Computed values

In6 Si1 Sr2 (space group P-3m1) / WC / density of states within about 0.2 eV of the Fermi level: 0.472 states/eV per atom
Al3 Fe2 Si1 (space group Fd-3m) / BEEF-vdW / density of states within about 0.4 eV of the Fermi level: 0.619 states/eV per atom
Cu4 Ge2 S1 Se1 Te4 (space group Cm) / r2SCAN meta-GGA / density of states within about 0.4 eV of the Fermi level: 0.285 states/eV per atom
Al3 Ga1 P2 Sb2 (space group Cm), +1% biaxial strain in the (001) plane / DFT (PBEsol) / theoretical smallest direct gap: 0.295 eV
Hg6 Se5 Te1 (space group P-3m1), on the lattice of Sn6Se5Te / HSE06 hybrid DFT / theoretical band gap: 0.00 eV
MnTiCl6 (space group R-3), +1.12% shear strain between [11-20] and [0001] / DFT-LDA / net magnetic moment: 0.62 μB/atom
Zr2VReGe2 (space group P-4m2) / r2SCAN meta-GGA (remark: without LO-TO splitting) / highest zone-center phonon frequency: 303 cm-1
Pb1 Se2 Zn1 (space group I-42d) / DFT-LDA / theoretical band gap: 0.59 eV
GaBiS (space group C2/m), -0.5% biaxial strain in the (100) plane / optB88-vdW (remark: doubtful: the gap is so narrow that the bands may be crossed or inverted) / theoretical smallest direct gap: 0.161 eV
Co3AgAl4 (space group P4/mmm), at 1.5 GPa / r2SCAN meta-GGA / theoretical band gap: 0.00 eV
Al5 Rh1 Ta1 (space group P4/mmm) / SOGGA / elastic constant C33: 249.3 GPa / elastic constant C44: 80.87 GPa / Poisson's ratio (Hill average): 0.285 / longitudinal speed of sound in a polycrystal: 6.096 km/s / transverse speed of sound in a polycrystal: 3.345 km/s / elastic Debye temperature: 441.5 K
Ca1 N2 Sn1 (space group P4/nmm) / r2SCAN meta-GGA (remark: doubtful) / hole mass (harmonic mean over directions): 0.659 m_e